{"compound": "process HF + GeH(OH)3 → H2 + GeF(OH)3 in the aqueous phase", "system": "in pure water, 1 M undissociated molecules, continuum solvation only", "method": "PBE0-D3(BJ)/SMD//B3LYP-D4", "remark": "checked against only a few measurements; the continuum hydrates HF too weakly", "G(products) − G(reactants) at 25 °C [kJ/mol]": -30.9}
{"compound": "the gas-phase dissociative ionization e⁻ + GeMe3(OSiMe3) → GeMe2(OSiMe3) + CH3⁺ + 2 e⁻", "method": "PBE0-D3(BJ)//ωB97X-D3(BJ)", "remark": "not checked against measurements", "E_th (thermochemical, 0 K) [eV]": 13.34}
{"compound": "Ag migration along the Σ5 (310)[001] symmetric tilt grain boundary in fcc Au", "method": "r2SCAN meta-GGA", "remark": "this method missed its lab check; may depend on the cell's width", "migration energy of the Ag–vacancy pair on Au sites along [1-30] [eV]": 0.62, "migration energy of the Ag interstitial or interstitialcy along [001] [eV]": 0.48, "migration energy of the Ag interstitial or interstitialcy along [1-30] [eV]": 0.48}
{"compound": "monoclinic HfO2", "space_group": "P21/c", "system": "interstitial Fe, charge +1, spin 3/2, about Ci symmetry, nucleus: O with 4 Hf at 2.16 to 2.26 Å, 3.11 Å from the atom with the most spin, mean of 2 alike", "method": "DD-PBE0 on HSE06 geometries", "¹⁷O Fermi contact term [MHz]": 1.31, "¹⁷O anisotropic hfi parameter (A∥ − a)/2 [MHz]": -0.16, "Voronoi spin population of the atom [electrons]": -0.010}
{"compound": "adsorbed nickel cluster of 2 atoms on clean distorted cubic TaN(100)", "system": "lowest-lying isomer found, unreacted with the support", "method": "r²SCAN+rVV10", "remark": "this method missed its lab check; the slab's magnetism may be an artefact; a soft, vacancy-free slab, unlike the real crystal", "average adatom–adatom binding energy per atom of the cluster, isolated-adatom reference (positive = attractive) [eV]": 0.51, "reaction energy for cluster(N) → cluster(N−1) + isolated adatom, all adsorbed [eV]": 1.01, "formation energy per atom relative to the bulk metal [eV]": 1.17, "E_b = (E_slab + n E_atom − E_cluster/slab)/n [eV]": 3.67}
{"compound": "isolated Rh adatom at an Cu-alloyed A-type step edge on Rh(111) (Cu in alternate edge sites)", "method": "transition-state theory on RPBE with PBEsol's prefactor", "remark": "the same calculation in r2SCAN+rVV10 missed its lab check on barriers; the added element's arrangement is assumed", "Γ_hop per path for step descent at 25 °C [s⁻¹]": 0.0074, "Γ_hop per path for step descent at 100 °C [s⁻¹]": 5.8, "Γ_hop per path for step descent at 250 °C [s⁻¹]": 11000, "Γ_hop per path for step descent at 400 °C [s⁻¹]": 760000}
{"compound": "Si–N bond-breaking reaction between HF and SiF3-NHSiH3 (silicon nitride in the cluster approximation) under aqueous conditions", "system": "associative pathway, 3 additional explicit waters, etchant concentration 1 mol/L", "method": "LC-ωPBE-D3(BJ)/SMD//B3LYP-D4", "remark": "this method missed its lab check; the change with temperature is unreliable; ωB97M-V's Si-N barriers are far below those from measured etch rates", "per-bond log10 TST rate (rate in s⁻¹) for 1 M etchant at T = 80 °C": 5.9}
{"compound": "aqueous cleavage of the Si-F bond of Si(OSiH3)3-F (a cluster model of fluorinated SiO2) by H3PO4", "system": "associative pathway, 3 additional explicit waters, etchant concentration 1 mol/L", "method": "r²SCAN-D4/SMD//B3LYP-D4", "remark": "this method missed its lab check", "free energy of activation ΔG_act (25 °C, max. rise from reactants or any prior minimum) [kJ/mol]": 63.3, "per-bond log10 TST rate (rate in s⁻¹) for 1 M etchant at T = 25 °C": 1.7}
{"compound": "zinc selenide ZnSe", "system": "Si_{Se} defect", "method": "DD-RSH-CAM", "zero-phonon energy for hole capture at a centre of charge -1 [eV]": 1.69, "relaxation energy for hole capture in charge state -1 [eV]": 0.44, "mean phonon energy ħω for hole capture at q = -1 [meV]": 21, "S (Huang–Rhys, lower bound) for h⁺ capture at q = -1": 20.4, "classical hole capture barrier from the configuration coordinate diagram (initial charge -1) [eV]": 0.90, "luminescence peak if a centre of charge -1 captures a hole radiatively [eV]": 1.25}
{"compound": "polar orthorhombic ZrO2 doped with 6.25% Al (cation-site basis) with both compensating (1.56%) and uncompensated (3.12%) vacancies on the O sites", "system": "cell and ions relaxed to zero stress, single Zr30Al2O61 SQS cell, single-domain state, 1 along the long axis, 3 along P measured from the fluorite phase", "method": "r²SCAN+rVV10", "remark": "not checked against measurements", "elastic tensor component C44 [GPa]": 73, "elastic tensor component C55 [GPa]": 62, "elastic tensor component C66 [GPa]": 99}
{"compound": "EtSH adsorbed on Si(100)-(2×1), with one Cl on each dimer atom", "system": "coverage 0.85 per nm², intact", "method": "rev-vdW-DF2//r²SCAN+rVV10", "remark": "not checked against measurements", "E_ads (negative for stable adsorption) [eV]": -0.24}
{"compound": "gaseous Re(OMe)", "system": "name: methoxorhenium", "method": "binary-encounter-Bethe (BEB) theory on Hartree-Fock orbitals with an ωB97M-V threshold", "remark": "not checked against measurements; Hartree-Fock's electronic state may differ from DFT's", "maximum of the total ionization cross section σ_ion(E) for electron collisions [Å²]": 9.71, "position of the maximum in the electron ionisation cross-section [eV]": 72}